Within DFT (LDA), the neutral F interstitial in Zn₂CdTe₃ (space group #156) (24-atom cell, from the pure elements) (remark: doubtful: it includes the strain energy of another functional's geometry) is found to have a formation energy of -2.2 eV. Within DFT-PBEsol, NbTaCN (112̄0) (space group #160) (4.7 Å film) is found to have an average nearest-neighbour interatomic distance of 2.129 Å, a distance between the top and bottom atomic planes of the slab of 3.176 Å and a shortest interatomic distance of 2.065 Å.